| formula | symmetry | case | functional | remark | result |
|---|---|---|---|---|---|
| Au2Cu3InSn6 | P-3m1 | - | r²SCAN | - | volume 22 Å³/atom |
| NaAgN2O4(100) surface | Fdd2 | d_slab = 3.8 Å | PBEsol | - | surface energy 0.1 J/m2 |
| IrCuAl6 | P4/mmm | neutral Al-on-Ir antisite (AlIr), cell size N_atoms = 32 | r²SCAN | - | mean outward shift of the defect site's first shell of neighbours 0.033 Å; largest shift of a host atom 0.195 Å |
| MgLaPd2Al(100) surface | P4/nmm | d_slab = 8.5 Å | HISS | - | calculated band gap 0.0 eV |
| beta-beryllia | - | As dopant on a Be site (AsBe), 1 out of 16 | PBEsol | - | net spin moment of the cell 0.999 μB; largest spin moment on one atom 0.385 μB |
| TiRh5Ga4 | P4/mmm | (110) surface, 6.2 Å film | r²SCAN | - | mean distance to the nearest neighbour 2.569 Å; distance between the film's outermost nuclei 4.569 Å; shortest distance between two atoms 2.526 Å |
| germanium monoselenide | - | Al dopant on a Ge site (AlGe) in a sheet, doped with 3.7% aluminum | r²SCAN | - | height between the outermost atoms 1.754 Å; mean distance from the doped site to its 3 nearest neighbours 2.435 Å; change in area per atom 0.352 % |
| SiTe2 | - | Sb substituting for Si in a sheet, 1 in 8 | r²SCAN | doubtful | substitution energy 1.0 eV |
| LaPt4Ag | F-43m | Ni substituting for Pt, 1 in 16 | MACE-MPA-0 (machine-learned potential) | - | substitution energy 0.6 eV |
| Sc5Ga2Si | Fmmm | neutral vacant Sc site (VSc) (11-fold site), 32-atom supercell, referenced to the pure elements | PET-OMat-S (machine-learned potential) | - | formation energy 2.0 eV |
| ordered Mg0.2Cd0.8S(100) surface | I-4m2 | d_slab = 8.2 Å | mBEEF | doubtful: it includes the strain energy of another functional's geometry | surface energy 0.4 J/m2 |
| ordered MoP0.75As1.25 | Cm | neutral P-on-Mo antisite (PMo) (next to 5 As and 3 P), cell size N_atoms = 36 | vdW-DF2 | - | density of states within about 0.4 eV of the Fermi level 0.363 states/eV per atom |